Simulation summary

PBE run on trigonal ordered Sc0.5Al0.5N (space group P3m1) finished: bulk modulus = 157 GPa
PBEsol run on monoclinic WMn3Co4P4 (space group Pm), +0.75% biaxial strain in the (100) plane finished: density of states within about 0.4 eV of the Fermi level = 0.591 states/eV per atom, spin polarisation near the Fermi level = -10.54 %, largest spin moment on one atom = 3.006 μB
MACE-MPA-0 (machine-learned potential) run on rhombohedral AsNiO3 (space group R-3c) (remark: not the ground state; doubtful: it relaxed to a cell whose proportions differ from the given one's by over 8%) finished: lowest optical phonon at the zone centre (negative if imaginary) = -276.6 cm⁻¹
r²SCAN run on orthorhombic HfVN2 (space group Imm2), on the lattice of NbVN2 finished: net magnetic moment = 0.24 μB/atom
PBEsol run on orthorhombic Sn2SiGe3 (space group Imm2), +0.5% biaxial strain in the (001) plane finished: density of states within about 0.2 eV of the Fermi level = 0.061 states/eV per atom, energy relative to the unstrained cell = 0.344 meV/atom, mean in-plane stress, positive in tension = 0.493 GPa
GW (G0W0 from PBE) run on orthorhombic ordered WS0.5Se1.5 (space group Pmn2_1), -2.25% biaxial strain in the (001) plane finished: computed smallest direct gap = 1.324 eV
PBEsol run on cubic Li2PtIn (space group F-43m) finished: volume = 15.6 Å³/atom
PBE+U run on V3CrO4F4 (space group Ama2) finished: formation energy = -2.80 eV/atom
PBE run on AlIn4GaTe3Se3, two-dimensional structure, +1.5% biaxial strain in its plane (remark: doubtful) finished: ionization energy = 5.39 eV
HSE06 run on tetragonal Ca2SnTiO6 (space group P4/mmm) finished: computed band gap = 3.33 eV
LDA run on HMnSe2 (space group Cmcm) finished: formation energy = -0.26 eV/atom
PBEsol run on Al4As3Sb (space group R3m), +1.2% biaxial strain in the (10-10) plane finished: volume = 24.8 Å³/atom